First-principles data

DFT-r2SCAN run on B2NP (P-4m2), under 6 GPa (remark: without LO-TO splitting) finished: highest zone-center phonon = 1010 cm-1
optB88-vdW run on BaPdPt2O6 (Cmmm) finished: calculated band gap = 0.0 eV